Simulation summary

compound & symmetry & functional & valence-band separation Ev1 − Ev2 [eV] \\
\hline
orthorhombic Ba2YAlTe5 & Cmc2_1, orthorhombic & r²SCAN+rVV10 & 0.02 \\